First-principles data

| compound | space group | case | functional | remark | valence band maximum below the vacuum level [eV] | expt. |
|---|---|---|---|---|---|---|
| SrPb₂Te₃ | P3̄m1, trigonal | (112̄0)-oriented surface, thickness t = 9.2 Å | r2SCAN+rVV10 | - | 4.82 | - |
| Pb₆S₅Te | P2/m, monoclinic | (110)-oriented surface, thickness t = 7.3 Å | DFT (r2SCAN) | - | 5.29 | - |
| Tl₂HgSe₂ | Pbam, orthorhombic | (010)-oriented surface, thickness t = 22.8 Å | rev-vdW-DF2 | - | 5.07 | - |
| CuZrF₆ | C2/m, monoclinic | (001)-oriented surface, thickness t = 12.4 Å | mBEEF | - | 8.42 | - |
| LiCN | Pnma, orthorhombic | (110)-oriented surface, thickness t = 10.1 Å | TASK | - | 7.67 | - |
| BeCdSe₂ | Pna2₁, orthorhombic | (100)-oriented surface, thickness t = 13.5 Å | TASK | - | 6.10 | - |
| Sc₃Ga₂N₅ | - | (001)-cut slab, thickness ≈ 8 Å, indexed as {110} in the underlying cubic cell | HISS+SOC | - | 3.41 | - |
| Sb₄Se₃Te₃ | - | Si_Sb (site 2 of 4) in a sheet, 1/8 substitution | DFT (r2SCAN) | doubtful | 4.94 | - |
| PtNi₂Ag₃O₆ | C2/m, monoclinic | (010)-oriented surface, thickness t = 4.5 Å | hybrid DFT (HSE06) | - | 5.66 | - |
| PbHfO₃ | P2₁/m, monoclinic | (010)-oriented surface, thickness t = 8.6 Å | HSEsol | - | 5.95 | - |
| orthorhombic AgInSe₂ | - | (010)-oriented surface, thickness t = 8.5 Å | DFT (r2SCAN) | - | 5.81 | - |
| CaMgBi | I4/mmm, tetragonal | (100)-oriented surface, thickness t = 4.5 Å | DFT (PBEsol) | - | 3.60 | - |
| Mg₂HgSe₃ | Cc, monoclinic | (010)-oriented surface, thickness t = 12.7 Å | DFT (PBEsol) | - | 6.04 | - |
| Rb₂CdSbH | P2₁/m, monoclinic | (010)-oriented surface, thickness t = 7.1 Å | DFT (PBEsol) | - | 2.90 | - |
| NaGaSi | P6₃/mmc, hexagonal | (112̄0)-oriented surface, thickness t = 8.2 Å | hybrid DFT (HSE06) | - | 4.28 | - |
| rutile-type SiO₂ | - | (110)-oriented surface, thickness t = 8.9 Å | DFT (r2SCAN) | - | 8.07 | SiO2 (amorphous): ionisation energy 9.4 eV |